Computed values

crystal & case & theory & remark & result \\
\hline
amorphous InGaZnO4 & O atom (neighbours Ga at 1.85 Å (which has 3 O), Ga at 1.89 Å (4 O), In at 2.13 Å (6 O); 3.24 Å from the defect) at an O vacancy (charge +1; the missing O was bonded to 2 Ga and 1 Zn; nearest metals Ga at 2.3 Å, Zn at 2.7 Å, Ga at 3.2 Å, Ga at 3.3 Å and Zn at 3.5 Å) & HSE06 on r2SCAN geometries & a learned potential made the glass; this form is never the stable one in HSE06 & local s spin magnetization inside the PAW sphere 0.006 electrons; p-electron spin moment of the atom within its PAW sphere 0.051 electrons \\
amorphous form of Ga$_2$O$_3$ & Ga atom (neighbours O at 1.87, 1.93, 1.94, 1.95 and 1.96 Å; nearest metal Ga at 2.87 Å; 2.9 Å from the defect) at interstitial H (charge 0; as unbonded H; nearest metals Ga at 2.6 Å, Ga at 2.9 Å, Ga at 2.9 Å, Ga at 2.9 Å and Ga at 3.0 Å) & DFT (r2SCAN) & a learned potential made the glass; the structure isn't a minimum in HSE06; this form is never the stable one in HSE06 & local s spin magnetization inside the PAW sphere -0.001 electrons; p-electron spin moment of the atom within its PAW sphere -0.001 electrons; net spin of d character in the atom's projector augmented-wave sphere 0.000 electrons \\
amorphous In-Ga-Zn oxide (In:Ga:Zn = 1:1:2) & Zn atom (neighbours O at 1.94, 1.95 and 1.99 Å; nearest metal Zn at 2.85 Å; 1.87 Å from the defect) at an O vacancy (charge +1; the missing O was bonded to 1 In, 1 Ga and 2 Zn; nearest metals Zn at 1.9 Å, Zn at 1.9 Å, In at 2.2 Å, Ga at 2.9 Å and Ga at 3.6 Å) & LAK on r2SCAN geometries & a learned potential made the glass; it may ionize in a larger cell; this form is never the stable one in HSE06 & local s spin magnetization inside the PAW sphere 0.039 electrons; p-electron spin moment of the atom within its PAW sphere 0.041 electrons; net spin of d character in the atom's projector augmented-wave sphere 0.007 electrons \\